When Si migration along the Si⁰-Si³⁺-O path at the Si(001)/SiO2 interface (model A, entry 1, Si-Si bond length 2.39 Å, Si-O-Si bond angle 118°) is calculated with HSE06 (VASP, on relaxed structures, arrangements: 3), the defect formation energy relative to the atom in c-Si is 3.58 eV.